HSE06@PBE gives Ga2Al2P3As in Amm2, orthorhombic a calculated smallest direct gap of 2.166 eV.
SCAN predicts that InAl3PAs3 in Pm, monoclinic has a calculated smallest direct gap of 1.633 eV.
DFT-LDA gives Al2TeSe in P-6m2 a calculated smallest direct gap of 1.017 eV.
HSE gives a nanosheet of HfSe2 a calculated smallest direct gap of 2.295 eV.